formula  space group  system  functional  result
AlGaIn₂As₃P  Cm  +2% biaxial strain in (001), no Poisson relaxation  r2SCAN+SOC  strain-induced change in total energy 9.490 meV atom⁻¹; mean biaxial stress (tension positive) 2.932 GPa
SnPdRh₂  I4/mmm  -  PBEsol  formation energy per atom -0.3 eV/atom
AlAu₂Ta  P6₃/mmc  constrained to the ZrAu₂Al lattice  vdW-DF2  density of states within about 0.2 eV of the Fermi energy 0.751 states/eV per atom
HfVBr6  P-31m  -  r2SCAN+D3(BJ)  average electron effective mass 1.10 mₑ